First-principles data

* bond-breaking step SiH₃N(CH₃)₂* → N(CH₃)₂* + SiH₃* on Co/Si-terminated CoSi(100) with a pre-adsorbed iPr-dad layer of 0.6 nm⁻², 1.56 nm² cell, iPr-dad: 1,4-diisopropyl-1,4-diazabutadiene: optB88-vdW//rev-vdW-DF2 (remark: the same calculation in rev-vdW-DF2 missed its lab check on clean surfaces' barriers; only an estimate, as no saddle converged) energy of the transition state relative to the gas-phase reactant -0.91 eV
* (CH₃)₃CN ligand dissociation Mo((CH₃)₃CN)2Cl₂* → Mo((CH₃)₃CN)Cl₂* + (CH₃)₃CN* on molybdenum(110) at an Si precoverage of 11.4 nm⁻², supercell area of 1.75 nm²: rev-vdW-DF2 (remark: this method missed its lab check on clean surfaces' barriers; the barrier may be too high, as the path starts above the reactants' lowest state; the surface itself rearranges) energy of the transition state relative to the gas-phase reactant -1.66 eV
* the reaction Rh(acac)(cod)* → Rh(acac)* + cod* on Rh(111) precovered with 5.1 H per nm², 1.57 nm² cell, acac: acetylacetonate, cod: 1,5-cyclooctadiene: optB88-vdW//rev-vdW-DF2 (remark: the same calculation in rev-vdW-DF2 missed its lab check on clean surfaces' barriers; any barrier to entering the layer is left out; only an estimate, as no saddle converged) energy of the transition state relative to the gas-phase reactant -0.90 eV
* reaction RuCp2* → Ru(cyclo[CCHCHCHCH])(Cp)* + H* on Al-terminated RuAl(100) precovered with 2.5 (Cp) per nm², supercell area of 1.61 nm²: RPBE//rev-vdW-DF2 (remark: the saddle has no imaginary mode on a rigid slab; the barrier may be too low, as DFT didn't follow the whole path; DFT didn't follow the whole path) energy of the transition state relative to the gas-phase reactant 3.06 eV
* decomposition of surface-bound SiH₄ to surface-bound SiH₃ and H on Ru(0001) with 6.9 coadsorbed Cl atoms per nm², supercell area of 1.02 nm²: optB88-vdW//rev-vdW-DF2 (remark: the same calculation in rev-vdW-DF2 missed its lab check on clean surfaces' barriers; any barrier to entering the layer is left out) energy of the transition state relative to the gas-phase reactant -0.68 eV
* CH₃CHCH₂* dissociation to CH₂CHCH₂* + H* on CO/Ir(211) with 7.3 CO species/nm², supercell area of 1.09 nm²: rev-vdW-DF2 (remark: this method missed its lab check on clean surfaces' barriers; the layer has a lower arrangement that the search missed; the barrier may be too high, as the path starts above the reactants' lowest state; the layer rearranges into a higher form than its reference, and a lower one may exist; any barrier to entering the layer is left out) energy of the transition state relative to the gas-phase reactant -1.04 eV
* reaction AlH(CH3)2* → AlH(CH3)* + CH3* on Al/Ni-terminated NiAl(110) precovered with 2.4 dmap per nm², 1.64 nm² cell, dmap: 1-dimethylamino-2-propoxide: r2SCAN+rVV10//rev-vdW-DF2 (remark: the same calculation in rev-vdW-DF2 missed its lab check on clean surfaces' barriers; the layer has a lower arrangement that the search missed; any barrier to entering the layer is left out) energy of the transition state relative to the gas-phase reactant -1.19 eV
* Ni(CH₂CHCH₂)₂(a) → Ni(CH₂CHCH₂)(CH₂CCH₂)(a) + H(a) on Si-terminated NiSi₂(111) predosed to a coverage of 15.6 Ni atoms/nm², supercell area of 1.15 nm²: r2SCAN+rVV10//rev-vdW-DF2 (remark: the same calculation in rev-vdW-DF2 missed its lab check on clean surfaces' barriers) energy of the transition state relative to the gas-phase reactant -1.90 eV
* the reaction Al(iPr-amd)(C2H5)2* → Al(iPr-amd)(C2H5)* + C2H5* on Al/Cu-terminated θ-CuAl2(101), iPr-amd: N,N'-diisopropylacetamidinate: RPBE//rev-vdW-DF2 energy of the transition state relative to the gas-phase reactant 1.47 eV
* the reaction SiCl4* → SiCl3* + Cl* on Si-terminated Mo3Si(110) precovered with 16.3 O per nm², 1.35 nm² cell: optB88-vdW//rev-vdW-DF2 (remark: the same calculation in rev-vdW-DF2 missed its lab check on clean surfaces' barriers; the barrier may be too high, as the path starts above the reactants' lowest state; the surface itself rearranges; counts from the reactant's rearranged layer; the top may be too high, as its layer is in a higher form than the reactant's; the search may have missed a lower arrangement of the layer; may include a further rebuilding of the surface; the barrier may be too low, as DFT didn't follow the whole path; a lower path may have been missed) energy of the transition state relative to the gas-phase reactant 0.95 eV
* the reaction AlI3* → AlI2* + I* on Al/Ir-terminated IrAl(110) precovered with 7.8 Cl per nm², 1.02 nm² cell: RPBE//rev-vdW-DF2 (remark: the barrier may be too high, as the path starts above the reactants' lowest state; any barrier to entering the layer is left out; the saddle is mainly another motion than the bond's breaking) energy of the transition state relative to the gas-phase reactant 1.30 eV
* reaction C6H6* → cyclo[CCHCHCHCHCH]* + H* on Si-terminated tetragonal WSi2(112) precovered with 14.5 Si per nm², supercell area of 1.24 nm²: optB88-vdW//rev-vdW-DF2 (remark: the same calculation in rev-vdW-DF2 missed its lab check on clean surfaces' barriers; the search may have missed a lower arrangement of the layer) energy of the transition state relative to the gas-phase reactant 0.10 eV, energy of the transition state less that on the clean surface, both relative to the gas -0.28 eV
* reaction SiH3N(CH3)2* → N(CH3)2* + SiH3* on Ni-terminated δ-Ni2Si(100) (axes b < a < c) precovered with 3.8 N(CH3)2 per nm², supercell area of 1.05 nm²: optB88-vdW//rev-vdW-DF2 (remark: the same calculation in rev-vdW-DF2 missed its lab check on clean surfaces' barriers; the barrier may be too high, as the path starts above the reactants' lowest state; the layer rearranges into a higher form than its reference, and a lower one may exist) energy of the transition state relative to the gas-phase reactant 0.63 eV, energy of the transition state less that on the clean surface, both relative to the gas 1.90 eV
* bond scission in SiH₃N(CH₃)₂* to give N(CH₃)₂* and SiH₃* on Si-terminated TaSi₂(101̄2) with a pre-existing Cl adlayer of 7.9 atoms per nm², supercell area of 1.53 nm²: rev-vdW-DF2 (remark: this method missed its lab check on clean surfaces' barriers; the layer has a lower arrangement that the search missed; the surface itself rearranges; the layer rearranges into a higher form than its reference, and a lower one may exist; may include a further rebuilding of the surface; any barrier to entering the layer is left out) energy of the transition state relative to the gas-phase reactant -0.03 eV
* reaction Sc(acac)3* → Sc(acac)2* + acac* on Al/Sc-terminated Al3Sc(111) precovered with 3.4 C2H5 per nm², 2.03 nm² cell, acac: acetylacetonate: optB88-vdW//rev-vdW-DF2 (remark: the same calculation in rev-vdW-DF2 missed its lab check on clean surfaces' barriers; DFT didn't follow the whole path) energy of the transition state relative to the gas-phase reactant -1.07 eV, energy of the transition state less that on the clean surface, both relative to the gas 1.50 eV
* dissociation of adsorbed Si₂Cl₆ into adsorbed SiCl₂SiCl₃ and adsorbed Cl on the Si-terminated (101̄2) surface of NbSi₂ precovered with 7.8 Cl per nm², supercell area of 1.53 nm²: rev-vdW-DF2 (remark: this method missed its lab check on clean surfaces' barriers; the surface itself rearranges; counts from the reactant's rearranged layer; only an estimate, as no saddle converged) energy of the transition state relative to the gas-phase reactant 1.77 eV
* the reaction SiH3N(CH3)2* → SiH2N(CH3)2* + H* on Si-terminated MnP-type RhSi(011) (axes b < a < c) precovered with 3.8 PF3 per nm², 1.58 nm² cell: r2SCAN+rVV10//rev-vdW-DF2 (remark: the same calculation in rev-vdW-DF2 missed its lab check on clean surfaces' barriers; the layer rearranges into a higher form than its reference, and a lower one may exist) energy of the transition state relative to the gas-phase reactant -1.05 eV, energy of the transition state less that on the clean surface, both relative to the gas 0.86 eV
* elementary reaction SiH₄* → SiH₃* + H* on the Si-terminated (111) surface of C54-phase TiSi₂ at a preadsorbed F coverage of 15.4 nm⁻², supercell area of 1.36 nm²: optB88-vdW//rev-vdW-DF2 (remark: the same calculation in rev-vdW-DF2 missed its lab check on clean surfaces' barriers; the layer has a lower arrangement that the search missed; the surface itself rearranges; counts from the reactant's rearranged layer; may include a further rebuilding of the surface; the barrier may be too low, as DFT didn't follow the whole path) energy of the transition state relative to the gas-phase reactant 1.09 eV